{"formula": "orthorhombic Ba8Sr2Mg2Al2OsTa2W3O30", "sg": "Immm", "xc": "r2SCAN+U", "electronic permittivity": 6.62, "largest principal Born charge of W [e]": 18.12, "largest principal refractive index": 3.10}
{"formula": "CuFe2Se3", "sg": "Pnma", "xc": "r2SCAN with the gap of HSE06, with independent particles", "film's extinction coefficient k at 193 nm": 1.15, "film's refractive index n at 193 nm": 2.10}